Computed values

When SbB3S6 (#146) is calculated with hybrid DFT (HSE06), the computed E_gap is 1.75 eV. We ran DFT (r2SCAN) on B11C12N9 (#6) and found that its volume per atom is 9.3 A^3/atom. When MgAu2P2S6 (#12) is calculated with r2SCANh, the computed smallest direct band-gap energy E_g,dir is 2.84 eV, the density ρ is 4.26 g/cm³ and the E_hull (compound itself excluded from the hull) is 48 meV atom⁻¹. We ran HSE06, as a correction to r2SCAN+rVV10 on the (110) surface of clinopyroxene MgGeO3 (C2/c) (remark: about 0.3 eV less on a face of like energy) and found that its HSE06 depth of the valence band maximum below the vacuum level is 8.15 eV and its E_vac − E_C (HSE06) is 3.60 eV.